DFT results

Task: estimate the DFT-PBE result for a (11-20)-oriented rhombohedral ZrSiC2 surface [#160] (thickness t = 8.3 Å).
Answer: γ_surf 1.28 J/m^2

Q: What does DFT (LDA) give for MnFePBr [Pmm2]?
A: The DOS within ~0.2 eV of E_F is 0.716 states/eV per atom, the mean Fermi velocity ⟨v_F⟩ is 2.646 10⁵ m/s, the electron spin polarization in an energy window around E_F is 32.28 % and the maximum spin magnetic moment on a single atom is 2.529 Bohr magnetons.

Task: estimate the DFT-PBE result for a neutral Y vacancy in YCoGa5 [P4/mmm] (28-atom cell).
Answer: DOS within ~0.4 eV of E_F 0.396 states/eV per atom

Task: estimate the DFT-PBE result for ZrCu2Cd [Fm-3m].
Answer: volume 16.4 Å³/atom

Q: What does DFT-PBE give for a (111)-oriented cubic PtAg3 surface [#221] (thickness t = 9.3 Å) (remark: doubtful: it includes the strain energy of another functional's geometry)?
A: The γ_surf is 0.87 J/m^2.

Task: estimate the PBE+D3(BJ) result for a bismuth substitutional on antimony in orthorhombic SbSI [#62] (sublattice concentration 1/8).
Answer: length of lattice vector a 8.428 angstrom, b-axis length 4.067 angstrom, unit-cell edge length c 10.14 angstrom, mean distance between the dopant and its 3 nearest neighbours 2.741 angstrom and relative change in volume per atom 0.468 %

Task: estimate the PBE+D3(BJ) result for a sheet of HgPBr [Cm] (2 layers).
Answer: energy of cleavage 0.44 J/m^2

Q: What does DFT-PBEsol give for a (001)-oriented cubic WAl12 surface [#204] (thickness t = 3.8 Å)?
A: The mean NN distance is 2.681 angstrom, the vertical distance between the film's topmost and bottommost nuclei is 2.727 angstrom and the shortest interatomic distance is 2.663 angstrom.

Task: estimate the DFT-PBE result for a neutral Te vacancy in a sheet of GaTe (under +2.4% of biaxial strain in its plane, 36-atom cell, Te-rich).
Answer: energy of formation 2.69 eV

Q: What does PBE+D3(BJ) give for a tantalum substitutional on niobium in trigonal NbMoSe4 [#164] (16.7% Ta-doped) (remark: doubtful)?
A: The DOS within ~0.4 eV of E_F is 0.380 states/eV per atom.

Q: What does GFN1-xTB (tight binding) give for tetragonal Sn3Ge [#122]?
A: The volume is 20.7 Å³/atom.

Q: What does DFT (LDA) give for monoclinic Al4PAs2Sb [#8] (remark: doubtful: it includes the strain energy of another functional's geometry)?
A: The formation enthalpy is -0.38 eV/atom.

Q: What does DFT-PBE give for hexagonal MoRu [#187]?
A: The volume is 14.8 Å³/atom.

Q: What does optB88-vdW give for InGa2P3 [Imm2] (remark: doubtful: it includes the strain energy of another functional's geometry)?
A: The formation enthalpy is -0.32 eV/atom.

Q: What does DFT-PBEsol give for a neutral nitrogen monovacancy (site 5 of 8) in monoclinic Si3Ge3N8 [#6] (supercell size: 28 atoms)?
A: The mean outward relaxation of the nearest neighbours around the defect is -0.104 angstrom and the maximum host-atom displacement is 0.115 angstrom.

Q: What does RPBE give for a (11-20)-oriented trigonal GaAlNP surface [#156] (thickness t = 8.6 Å)?
A: The ionization potential is 4.89 eV.